Compound & Method & Remark & Thermochemical threshold at 0 K [eV] \\
\hline
Cl⁻ production by DEA to gas-phase WCl$_5$(NiPr$_2$) with WCl$_4$(NiPr$_2$) as the neutral fragment & r2SCAN-D4//ωB97X-D3(BJ) & not checked against measurements & -1.36 \\